{"compound": "monoclinic Al7BN8", "space_group": "No. 8", "system": "Ir dopant on an Al site, ordered compound, not a random alloy, Wyckoff site 4b, 4 × N at d_avg = 1.90 Å", "method": "DD-RSH-CAM", "nearest-neighbour distance d_NN of Ir (neighbour: N), charge +1 [Å]": 1.94, "displacement of Ir from the lattice site in charge state +1 [Å]": 0.23, "nearest-neighbour distance d_NN of Ir (neighbour: N), charge 0 [Å]": 2.05, "displacement of Ir from the lattice site in charge state 0 [Å]": 0.25, "nearest-neighbour distance d_NN of Ir (neighbour: N), charge -1 [Å]": 2.07, "displacement of Ir from the lattice site in charge state -1 [Å]": 0.38}